{"compound": "Pb4CGe3", "space_group": "Amm2", "method": "HSE06", "remark": "without LO-TO splitting", "highest zone-center phonon [cm⁻¹]": 740}
{"compound": "Cs5H4F", "space_group": "C2/m", "method": "PBEsol", "remark": "without LO-TO splitting", "highest zone-center phonon [cm⁻¹]": 662}
{"compound": "Sn3Cd5Se8", "space_group": "R-3m", "system": "(0001) plane strained biaxially by -1.5%", "method": "PBEsol", "remark": "without LO-TO splitting", "highest zone-center phonon [cm⁻¹]": 157}
{"compound": "SnCdCu2Se3S", "space_group": "Cm", "method": "PET-OMat-S (machine-learned potential)", "remark": "without LO-TO splitting", "highest zone-center phonon [cm⁻¹]": 288}
{"compound": "ordered MgBr0.5I1.5", "space_group": "Pm", "system": "+1.5% uniaxial strain parallel to [010]", "method": "MACE-MPA-0+D3(BJ) (machine-learned potential)", "remark": "without LO-TO splitting", "highest zone-center phonon [cm⁻¹]": 272}
{"compound": "Au2Ta3", "space_group": "I4/mmm", "method": "EAM (force field)", "remark": "doubtful: it relaxed to a cell whose proportions differ from the given one's by over 8%; without LO-TO splitting", "highest zone-center phonon [cm⁻¹]": 139}
{"compound": "AlYOSe2", "space_group": "P4/nmm", "method": "HSE06", "remark": "without LO-TO splitting", "highest zone-center phonon [cm⁻¹]": 543}
{"compound": "CuNi", "space_group": "Pm-3m", "method": "HSE06", "remark": "without LO-TO splitting", "highest zone-center phonon [cm⁻¹]": 263}
{"compound": "SnNb4Ge5", "space_group": "R3m", "method": "PBEsol", "remark": "without LO-TO splitting", "highest zone-center phonon [cm⁻¹]": 261}
{"compound": "ZnHgSTe", "space_group": "Pmm2", "method": "r2SCAN", "remark": "without LO-TO splitting", "highest zone-center phonon [cm⁻¹]": 268}
{"compound": "Zn2CdMg2S5", "space_group": "R3m", "method": "PET-OMat-S (machine-learned potential)", "remark": "without LO-TO splitting", "highest zone-center phonon [cm⁻¹]": 387}
{"compound": "Mg4Hg2SeTe5", "space_group": "P3m1", "system": "+0.8% uniaxial strain parallel to [11-20]", "method": "PET-OMat-S (machine-learned potential)", "remark": "without LO-TO splitting", "highest zone-center phonon [cm⁻¹]": 284}
{"compound": "Ga2AlB2Sb5", "space_group": "R3m", "method": "PBEsol", "remark": "without LO-TO splitting", "highest zone-center phonon [cm⁻¹]": 565}
{"compound": "Cu3ScMg2", "space_group": "P4/mmm", "system": "keeping the Mg2ScPd3 lattice", "method": "MACE-MPA-0 (machine-learned potential)", "remark": "without LO-TO splitting", "highest zone-center phonon [cm⁻¹]": 239}
{"compound": "Bi2OS2", "space_group": "P4/nmm", "system": "(001) plane strained biaxially by +2%", "method": "r2SCAN+D3(BJ)", "remark": "without LO-TO splitting", "highest zone-center phonon [cm⁻¹]": 470}
{"compound": "MoNb7Ti4", "space_group": "I4/mmm", "method": "PBEsol", "remark": "without LO-TO splitting", "highest zone-center phonon [cm⁻¹]": 227}